DFT results

At the PBE0 level, Pb8RhGe7F48 in P-1 shows a volume of 17.4 Å³/atom. At the DFT (r2SCAN) level, cubic RuO4 in P-43n, cubic shows a volume of 15.6 Å³/atom. At the DFT (r2SCAN) level, orthorhombic Au2LiNaGe2 in Pmn21, orthorhombic shows a volume of 19.1 Å³/atom. At the r2SCAN+rVV10 level, hexagonal BiSc2Se in P-6m2, hexagonal shows a volume of 23.9 Å³/atom. At the revTPSS level, monoclinic Co2Zr5 in C2/c, monoclinic shows a volume of 19.3 Å³/atom. According to DFT (r2SCAN), tetragonal NiPrSb2 in P4/nmm, tetragonal has a volume of 24.0 Å³/atom. According to DFT (r2SCAN), orthorhombic AuPd2Hf2 in Cmcm, orthorhombic has a volume of 17.8 Å³/atom. At the DFT (r2SCAN) level, monoclinic In2ZnAg2S5 in Cm, monoclinic shows a volume of 23.5 Å³/atom. At the r2SCAN+rVV10 level, orthorhombic Zn2MgTe3 in Imm2, orthorhombic shows a volume of 29.8 Å³/atom. At the hybrid DFT (HSE06) level, triclinic AuSeO3 in P-1, triclinic shows a volume of 19.3 Å³/atom. At the OFR2 level, cubic Al2Ti6C in Fm-3m, cubic shows a volume of 15.6 Å³/atom. At the r2SCAN+rVV10 level, tetragonal SnTi4O10 in P42/mnm, tetragonal shows a volume of 10.7 Å³/atom. At the DFT (r2SCAN) level, monoclinic GaIn15Pb8O40 in Cm, monoclinic shows a volume of 14.8 Å³/atom. According to DFT (r2SCAN), hexagonal Mg3Ca4H14 in P-62m, hexagonal has a volume of 10.9 Å³/atom. At the DFT (r2SCAN) level, Cu2ZnSiO4 in Pc shows a volume of 11.2 Å³/atom. At the DFT (r2SCAN) level, orthorhombic Fe5B6 in Cmmm, orthorhombic shows a volume of 7.8 Å³/atom.